Computed values

Rb3K3Pd3SiC5 [P31m], close pair
functional: LC-ωPBE
remark: doubtful: it includes the strain energy of another functional's geometry
interaction energy of the pair (negative for attraction): -1.323 eV

Sc6WSi7 [P-1], close pair
functional: SevenNet-l3i5 (machine-learned potential)
interaction energy of the pair (negative for attraction): -0.251 eV

Pb₄Hf₂Ti₂SeO₁₁ [P1, triclinic], small pair separation
functional: DFT-HSE06
remark: doubtful: two programs disagree under PBEsol
interaction energy of the pair (negative for attraction): -0.953 eV

Hf3ZrTiSe9Cl, sheet, middle pair
functional: DFT-HSE06
remark: doubtful: it includes the strain energy of another functional's geometry
interaction energy of the pair (negative for attraction): 0.247 eV